First-principles data

HSE06 on r2SCAN geometries gives an In atom (bonded to 5 O; to 6 O without the defect; 3.20 Å from the defect) at an O vacancy holding one H (charge -1; as H on metal; the missing O was bonded to 2 Ga and 1 Zn; nearest metals Zn at 1.7 Å, Ga at 1.8 Å, Ga at 2.6 Å, Zn at 2.9 Å and In at 3.2 Å) in amorphous In-Ga-Zn oxide (In:Ga:Zn = 2:1:2) (remark: such values missed their lab check, which had only other elements; a learned potential made the glass; it may ionize in a larger cell; metals trap two of the electrons, and in HSE06 such forms are almost never as stable as charge +1; includes a lasting rearrangement of the glass) a ¹¹⁵In quadrupolar coupling constant C_Q of 215 MHz. LAK on r2SCAN geometries gives an In atom (bonded to 5 O; 3.86 Å from the defect) at interstitial H (charge +1; as a hydroxyl; nearest metals Zn at 2.3 Å, Ga at 2.5 Å, Zn at 2.5 Å, In at 2.6 Å and Zn at 2.9 Å) in amorphous In-Ga-Zn oxide (In:Ga:Zn = 1:1:4) (remark: such values missed their lab check, which had only other elements; a learned potential made the glass; includes a lasting rearrangement of the glass) a ¹¹⁵In quadrupolar coupling constant C_Q of 120 MHz. r2SCAN gives an In atom (neighbours O at 2.06, 2.15, 2.18 and 2.26 Å; H at 1.94 Å; nearest metal Ga at 2.95 Å; 1.94 Å from the defect) at an O vacancy holding two H (charge 0; as two H on metals; the missing O was bonded to 2 In and 1 Zn; nearest metals In at 2.1 Å, In at 2.1 Å, Zn at 2.2 Å, In at 3.2 Å and Zn at 3.2 Å) in amorphous In-Ga-Zn-O (In:Ga:Zn = 5:1:3) (remark: such values missed their lab check, which had only other elements; a learned potential made the glass) a ¹¹⁵In quadrupolar coupling constant C_Q of -200 MHz and a η (EFG) of 0.76. r2SCAN gives an In atom (with a share of the trapped electrons; neighbours O at 2.17, 2.28 and 2.34 Å; nearest metal In at 2.97 Å; 3.02 Å from the defect) at interstitial H (charge -1; as a hydroxyl; nearest metals Ga at 2.5 Å, Ga at 2.5 Å, Ga at 2.8 Å, Ga at 2.9 Å and In at 3.0 Å) in amorphous form of InGaZnO4 (remark: such values missed their lab check, which had only other elements; a learned potential made the glass; metals trap two of the electrons, and in HSE06 such forms are almost never as stable as charge +1; includes a lasting rearrangement of the glass) a ¹¹⁵In quadrupolar coupling constant C_Q of -340 MHz and a η (EFG) of 0.62.